{"formula": "the transition state of the gas-phase oxidative addition Ir(C2H4)(acac) + CH3CH2I → Ir(C2H4)(C2H5)(acac)I", "case": "singlet path; acac: acetylacetonate", "xc": "ωB97X-D3(BJ)", "r(C–I) for the bond being broken [Å]": 2.36, "Mayer bond order of the breaking C–I bond": 0.74, "length of the forming Ir–C bond [Å]": 2.58, "Mayer bond order of the incipient Ir···C bond": 0.29, "length of the forming Ir–I bond [Å]": 2.59, "Mayer bond order of the incipient Ir···I bond": 0.66}